Computed values

crystal  space group  system  functional  remark  conduction band minimum below the vacuum level [eV]
WSSe  -  neutral v(S) center in a sheet, 36 atoms per supercell  DFT (PBE)  doubtful  4.45
monoclinic Ga2S3  Cc  (010) surface, 9.8 Å film  DFT (PBE)  -  4.43